With PBE, we obtain for Fe8SeSTe6 (Amm2) a density of 6.051 g/cm³, a mean distance to the nearest neighbour of 2.424 Å, a lattice constant a of 7.160 Å, a lattice constant b of 7.170 Å, a lattice constant c of 14.15 Å and a mean distance from S to its 4 nearest neighbours of 2.260 Å. With PBE, we obtain for Hf2ZrSnS8 (C2/m) a density of 4.765 g/cm³, a mean distance to the nearest neighbour of 2.566 Å, a lattice constant a of 12.81 Å, a lattice constant b of 7.347 Å, a lattice constant c of 7.462 Å and a β of the conventional cell of 125.2 °.